Calculated properties

SevenNet-l3i5 (machine-learned potential) predicts that Ba2ScFeO6 (P4/mmm) (P4/mmm chemical order, 67% hetero-pairs) has a total-energy difference E − E(ordered Fm-3m) of -1.283 meV/atom.